Computed values

monoclinic Ni2AgS4 (P2/m, No. 10) by MACE-MPA-0 (machine-learned potential) -> V/N 18 Å^3/atom
cubic LiVPtCd (F-43m, No. 216) by r²SCAN+rVV10 -> V/N 15 Å^3/atom
hexagonal tungsten carbide by RPA@r²SCAN -> heat of formation -0.2 eV per atom [measured: formation enthalpy -41 kJ/mol (simple hexagonal metal sublattice, 298 K)]
spinel-type dilithium molybdate by AM05 (remark: doubtful) -> hole effective mass mh* harmonically averaged over directions 1.711 m_e
tetragonal FeV2Si2 (P4/mbm, No. 127) by DFT (PBEsol) -> V/N 12 Å^3/atom
tetragonal CS2 (carbon disulphide) (P4_2/mnm, No. 136), +2.25% biaxial strain parallel to (001) by r²SCAN+rVV10 (remark: doubtful) -> effective mass of electrons 1.43 m_e
AgBiSb2Te4 (Cmmm) by HSE06 hybrid DFT -> average DOS within approximately ±0.4 eV of the Fermi level 0.405 states/eV per atom
Cs2NaFeClF5 (I4mm) by PET-OMat-S+D3(BJ) (machine-learned potential) -> V/N 19 Å^3/atom
rhombohedral GdKSe2 (R-3m, No. 166) by DFT (PBEsol) -> elastic constant C44 24.03 GPa, largest on-site spin moment 6.775 μ_B, νH 0.241, longitudinal sound speed in the polycrystalline material 3.680 km s⁻¹, vt (polycrystal) 2.150 km s⁻¹, Debye temperature ΘD from the average sound velocity 231.7 K
B20 MnSi (P213) by r2SCAN meta-GGA -> a-axis length 4.556 Å, density 5.830 g/cm^3, average nearest-neighbour interatomic distance 2.319 Å [measured: a = 4.557 Å (cubic), density 5.82 g/cm³]
tetragonal Cu2CdGeTe4 (I-42m, No. 121), uniaxial [001] strain of +1% by r2SCAN meta-GGA -> strain-induced change in total energy 0.308 meV atom⁻¹, uniaxial stress σ (positive in tension) 0.374 GPa
tetragonal Ba2SrSn2O7 (I4/mmm, No. 139), at 15 GPa by DFT (PBEsol) -> effective mass of electrons 0.39 m_e
tetragonal ZrTiZnGa (I-4m2, No. 119) by PET-OMat-S (machine-learned potential) (remark: without LO-TO splitting) -> highest Γ-point phonon frequency 237 cm⁻¹
monoclinic ScNb2O6 (P2_1/c, No. 14) by DFT (PBEsol) -> V/N 12 Å^3/atom
TaV7 (I4/mmm), +3% shear strain between [001] and [100] by DFT (PBEsol) -> average DOS within approximately ±0.2 eV of the Fermi level 1.708 states/eV per atom, strain-induced change in total energy 1.133 meV atom⁻¹, shearing stress (τ) 0.812 GPa
CuCl2 (cupric chloride), two-dimensional (2D) nanosheet, uniaxially strained in-plane by -1.2%, normal to a shortest lattice vector by r2SCAN meta-GGA -> valence band maximum below the vacuum level 7.1 eV